[transition-state theory on ωB97M-V//r2SCAN+rVV10] amorphous HfO2 with 6.7 OH/nm², reaction [C4H7O2]* + Hf(NMe2)4 → NMe2* + [C4H7O2]Hf(NMe2)3* (Hf(NMe2)4 = tetrakis(dimethylamido)hafnium) at a full inhibitor layer of butanoic acid (bound by nPrCOOH + OH* → C4H7O2* + H2O; 5.0 per nm²), cell footprint 1.19 nm², gas pressure set to 10 Pa (remark: not checked against measurements; from a constrained structure, not a true saddle; one patch of a glass that a learned potential made; with estimated vibrations): activation energy of the reaction from the adsorbed state, from the local Arrhenius slope at 250 °C = 2.98 eV, log10 k_fwd (k_fwd in s⁻¹, adsorbed reactant) at 250 °C = -21.2, log10 of the reactive sticking probability at 250 °C = -33.6
[transition-state theory on rev-vdW-DF2//r2SCAN+rVV10] bare TiN(100) slab, reaction Mo(CO)6 → Mo(CO)5* + CO* at a full inhibitor layer of 1,3-dimethylimidazol-2-ylidene (bound by IMe → C5H7N2* + ½ H2; 3.4 per nm²), cell footprint 1.78 nm², gas pressure set to 10 Pa (remark: not checked against measurements; an unconfirmed saddle; its electronic state is in doubt; the adsorbed precursor is ionized, so this holds only at about one per cell; with estimated vibrations): activation energy of the reaction from the adsorbed state, from the local Arrhenius slope at 250 °C = 0.64 eV, log10 k_fwd (k_fwd in s⁻¹, adsorbed reactant) at 250 °C = 4.5, log10 of the forward rate per site in s⁻¹ at 250 °C, ignoring the reverse reaction = -2.0
[transition-state theory on ωB97M-V//r2SCAN+rVV10] (101) surface of α-cristobalite SiO2 at a coverage of 4.9 NH2 nm⁻², reaction Mo(CO)6 → MoC6O6(NH2)* (in which the surface's Si-N bond parts, with what it took from the surface in brackets), cell footprint 1.63 nm², gas pressure set to 10 Pa (remark: r2SCAN+rVV10 missed its lab check on sticking probabilities; the product can fall back, so it assumes a further step that takes 1 s; the slab has a lower form; the surface is metastable, as it has a lower form; with estimated vibrations): lg(r_net / s⁻¹) per site, competing pathways excluded, T = 150 °C = -15.6, lg(r_net / s⁻¹) per site, competing pathways excluded, T = 250 °C = -12.6, lg(r_net / s⁻¹) per site, competing pathways excluded, T = 350 °C = -11.7, lg(r_net / s⁻¹) per site, competing pathways excluded, T = 450 °C = -11.9